crystal & space group & system & method & remark & result \\
\hline
Ca2LaYGa4Si4 & C2/m & - & r2SCAN & - & a-axis lattice constant 19.18 Å; b-axis length 4.088 Å; cell parameter along the c axis 7.079 Å; density 4.498 g/cm3; average nearest-neighbor distance 2.619 Å; ∠(a, c) of the conventional cell 111.6 deg \\
LaTiNbO6 (lanthanum titanium niobium oxide) & No. 5 & - & r²SCAN+D3(BJ)-ATM & - & calculated largest gap near EF 3.816 eV; calculated electronic gap between occupied and empty levels 3.816 eV \\
Mn3WO6 (manganese tungsten oxide) & No. 148 & Mo(W) (site 1 of 2), sublattice concentration 1/4 & PBEsol & not the ground state & net magnetic moment of the simulation cell (spin only) 60 Bohr magnetons; maximum local spin moment 4.337 Bohr magnetons; median of the optical transition energies 1.273 eV \\
scheelite lutetium phosphate & - & neutral V(O), 24-site supercell, all Δμ = 0 relative to the elemental phases & HSE06 & doubtful: it includes the strain energy of another functional's geometry & formation energy 5.05 eV \\
SrHfCu4Al2 & P-6m2 & Co substituting for Cu (7-fold site), 1 in 16 & HSE06 & - & substitution energy 0.93 eV \\
intermetallic Rh2PtCuAl8 & No. 21 & Pd(Cu), sublattice concentration 1/4 & r2SCAN & - & D(E) averaged from about 0.4 eV below to about 0.4 eV above EF 0.371 states/eV per atom \\
Zr2Se (zirconium selenide) & No. 194 & S(Se), sublattice concentration 1/8 & PBEsol & - & D(E) averaged from about 0.4 eV below to about 0.4 eV above EF 0.608 states/eV per atom \\
Sn4S3Se2Te3 & No. 156 & neutral S(Sn) (site 1 of 4), 36 atoms/cell & r²SCAN+SOC & - & D(E) averaged from about 0.4 eV below to about 0.4 eV above EF 0.179 states/eV per atom \\
MnFeGe (manganese iron germanide) & No. 59 & (010) slab, 7.5 Å thick & mBEEF & - & D(E) averaged from about 0.2 eV below to about 0.2 eV above EF 0.729 states/eV per atom; spin polarization ratio near the Fermi energy -45.23 %; maximum local spin moment 4.027 Bohr magnetons \\
NaTaOCl4 & C2/m & sheet, 1 layer & r²SCAN+D3(BJ) & - & conduction-band effective mass 1.23 m_e \\
intermetallic Ta5W4Pd (101) & No. 123 & 12.7 Å thick & SG4 & - & work function 3.90 eV \\
intermetallic Au2Pd3Sn2 (001) & No. 12 & 6.5 Å thick & r2SCAN & - & average nearest-neighbor distance 2.735 Å; slab thickness d between the centres of the outermost atoms 5.126 Å; closest atom–atom distance 2.706 Å \\